{"compound": "Si2CGe", "space_group": "Pm", "system": "(001) biaxial strain, ε∥ = -2.25%, ε⊥ = 0", "method": "r²SCAN", "theoretical bandgap [eV]": 0.00}
{"compound": "Ru7Rh", "space_group": "Amm2", "method": "GGA-PBEsol", "unit-cell parameter a [angstrom]": 2.690, "b lattice parameter [angstrom]": 8.504, "c [angstrom]": 9.324, "theoretical density [g cm⁻³]": 12.62, "mean nearest-neighbour (NN) spacing [angstrom]": 2.620}
{"compound": "Ta2MoCo9", "space_group": "R3m", "method": "EAM (force field)", "arithmetic mean of the Voigt and Reuss shear moduli [GPa]": 55.46, "VRH Young's modulus [GPa]": 152.0, "C11 [GPa]": 277.4, "C12 [GPa]": 191.3, "C13 [GPa]": 125.5, "C33 [GPa]": 316.2}
{"compound": "Ag5CuSn2", "space_group": "Pm", "system": "uniaxial strain ∥ [001]: -3.6%", "method": "PBE+D3", "atomic volume [Å³ per atom]": 17.9}